Computed values

According to r²SCAN+rVV10, InBrCl2 [No. 70] has an electron DOS mass of 0.47 m₀, a density of states effective mass of holes m_dh of 2.32 m₀, a minimum interband spacing to the next-higher band over near-edge electron states of 0.31 eV, an effective electron mass m_n* in the direction of lowest mass of 0.39 m₀, an electron effective mass in the heaviest direction of 0.56 m₀ and an energy of the lowest opposite-spin conduction state above the conduction band minimum of 0.00 eV.
At the a calculation of effective masses (r²SCAN on HSE06's structure, without spin-orbit coupling) level, bismuth orthosilicate (Bi4Si3O12) [No. 220] shows an electron DOS mass of 6.36 m₀, a density of states effective mass of holes m_dh of 2.71 m₀, a mean hole effective mass m_h* of 1.87 m₀, a minimum interband spacing to the next-higher band over near-edge electron states of 0.00 eV, an effective electron mass m_n* in the direction of lowest mass of 1.98 m₀ and an electron effective mass in the heaviest direction of 1.98 m₀.
According to r2SCAN, the magnesium zinc sulfide Mg26ZnS27 [No. 216] has an electron DOS mass of 0.28 m₀, a density of states effective mass of holes m_dh of 6.00 m₀, a minimum interband spacing to the next-higher band over near-edge electron states of 0.66 eV, an effective electron mass m_n* in the direction of lowest mass of 0.28 m₀, an electron effective mass in the heaviest direction of 0.28 m₀ and an energy of the lowest opposite-spin conduction state above the conduction band minimum of 0.00 eV.
At the r²SCAN+rVV10 level, PrCs2Te2Br [No. 164] shows an electron DOS mass of 2.05 m₀, a density of states effective mass of holes m_dh of 1.93 m₀, a minimum interband spacing to the next-higher band over near-edge electron states of 1.39 eV, an effective electron mass m_n* in the direction of lowest mass of 0.48 m₀, an electron effective mass in the heaviest direction of 4.06 m₀ and an energy of the lowest opposite-spin conduction state above the conduction band minimum of 0.00 eV.
According to r²SCAN+rVV10, Cd2SiO4 [Fd-3m] has an electron DOS mass of 0.30 m₀, a density of states effective mass of holes m_dh of 3.24 m₀, a minimum interband spacing to the next-higher band over near-edge electron states of 1.94 eV, an effective electron mass m_n* in the direction of lowest mass of 0.30 m₀, an electron effective mass in the heaviest direction of 0.30 m₀ and an energy of the lowest opposite-spin conduction state above the conduction band minimum of 0.00 eV.
According to r2SCAN, the yttrium gold oxide YAuO2 [No. 166] has an electron DOS mass of 1.13 m₀, a density of states effective mass of holes m_dh of 5.67 m₀, a minimum interband spacing to the next-higher band over near-edge electron states of 1.76 eV, an effective electron mass m_n* in the direction of lowest mass of 0.35 m₀, an electron effective mass in the heaviest direction of 0.87 m₀ and an energy of the lowest opposite-spin conduction state above the conduction band minimum of 0.00 eV.
According to r²SCAN+rVV10, without spin-orbit coupling, at 300 K, GeSe2 [Fdd2] has an electron DOS mass of 2.99 m₀ and a density of states effective mass of holes m_dh of 6.71 m₀.
According to r2SCAN, MgCu2SiS4 [No. 31] has an electron DOS mass of 0.29 m₀, a density of states effective mass of holes m_dh of 1.61 m₀, a minimum interband spacing to the next-higher band over near-edge electron states of 0.38 eV, an effective electron mass m_n* in the direction of lowest mass of 0.26 m₀, an electron effective mass in the heaviest direction of 0.36 m₀ and an energy of the lowest opposite-spin conduction state above the conduction band minimum of 0.00 eV.